DFT results

C5H4MnN2O5 (P21, #4) was studied in r2SCAN+rVV10, where its nearest neighbours (O–H) equals 0.98 Å, its nearest neighbours (N–H) equals 1.03 Å, its nearest neighbours (C–H) equals 1.08 Å, its nearest neighbours (C–O) equals 1.25 Å, its nearest neighbours (C–N) equals 1.32 Å and its nearest neighbours (Mn–O) equals 2.11 Å.
EuTe6Th (Amm2, #38) was studied in r2SCAN+rVV10, where its nearest neighbours (Te–Te) equals 3.12 Å, its nearest neighbours (Th–Te) equals 3.21 Å and its nearest neighbours (Eu–Te) equals 3.28 Å.
C12H14MnN4O14 (P-1, #2) was studied in r2SCAN+U+rVV10, where its nearest neighbours (O–H) equals 0.97 Å, its nearest neighbours (C–H) equals 1.08 Å, its nearest neighbours (O–N) equals 1.23 Å, its nearest neighbours (C–O) equals 1.25 Å, its nearest neighbours (C–N) equals 1.36 Å and its nearest neighbours (Mn–O) equals 2.11 Å.
Ba8Ga2Mg (Imm2, #44) was studied in DFT (r2SCAN), where its nearest neighbours (Ba–Ga) equals 3.40 Å and its nearest neighbours (Ba–Mg) equals 3.60 Å.
Rb2S2SeTi (P-1, #2) was studied in r2SCAN+rVV10, where its nearest neighbours (Ti–S) equals 2.19 Å, its nearest neighbours (Ti–Se) equals 2.34 Å and its nearest neighbours (Rb–S) equals 3.37 Å.
Within DFT (r2SCAN), HfNi9V2 (P4/mmm, #123) is found to have a nearest neighbours (Ni–Ni) of 2.49 Å, a nearest neighbours (V–Ni) of 2.49 Å and a nearest neighbours (Hf–Ni) of 2.54 Å.
Within r2SCAN+U, BaIn2CrF8 (P-1) is found to have a nearest neighbours (Cr–F) of 1.96 Å, a nearest neighbours (In–F) of 2.06 Å and a nearest neighbours (Ba–F) of 2.68 Å.
Within r2SCAN+rVV10, C16H12F3NO4 (P-1, #2) is found to have a nearest neighbours (H–O) of 1.02 Å, a nearest neighbours (H–N) of 1.05 Å, a nearest neighbours (C–H) of 1.08 Å, a nearest neighbours (C–O) of 1.22 Å, a nearest neighbours (C–F) of 1.34 Å and a nearest neighbours (C–C) of 1.35 Å.